Computed values

| crystal | space group | case | functional | remark | result |
|---|---|---|---|---|---|
| LuZn4 | I4/mmm | - | r2SCAN | - | θD^el 239.5 K |
| Y2CuAgSe4 | Pm | - | MACE-MPA-0 (machine-learned potential) | - | cell volume per atom 25 Å^3/atom |
| Cs2NbBr4I2 | I4/mmm | - | rSCAN | doubtful: it includes the strain energy of another functional's geometry | formation enthalpy -1.5 eV/atom |
| orthorhombic Cd2SnO4 | - | - | PBEsol | - | calculated VBM–CBM gap 0.4 eV |
| Zr4C2NO | P2/m | - | PBEsol | - | cell volume per atom 12 Å^3/atom |
| Li2SrSe2 | P-3m1 | - | MACE-MPA-0+D3(BJ) (machine-learned potential) | - | C44 28.51 GPa; Voigt-Reuss-Hill Poisson ratio ν_VRH 0.234; polycrystalline P-wave velocity 4.511 km s⁻¹; isotropic aggregate VS 2.658 km s⁻¹; θD^el 310.5 K |
| Cu6In2SnSb | P-6m2 | - | r2SCAN | - | cell volume per atom 17 Å^3/atom |
| Zr3Al4 | Immm | - | PET-OMat-S (machine-learned potential) | without LO-TO splitting | top zone-centre optical mode 419 cm⁻¹ |
| Co2GaGe | Fm-3m | under uniaxial strain of +0.75% in the [111] direction | PBEsol | - | density of states N(E) averaged over approximately EF ± 0.2 eV 0.415 states/eV per atom; avg. Fermi velocity vF 4.549 10⁵ m/s; spin polarization near EF 26.49 %; maximum site-projected spin moment 0.616 μB; magnetocrystalline anisotropy K per atom (K > 0 for an easy axis) -0.002 meV per atom; magnetocrystalline anisotropy constant K (K > 0 for an easy axis) -0.032 MJ/m³ |
| Li2Lu2Pd2PbSi | R3m | - | mTASK | - | electron band mass 0.34 m_0 |
| Sr2RuAlO6 | Fm-3m | - | HSE12s | not the ground state | calculated VBM–CBM gap 2.1 eV |
| Ti6CoPt | I4/mmm | -1% biaxial strain in the (001) plane | PBEsol | - | cell volume per atom 15 Å^3/atom |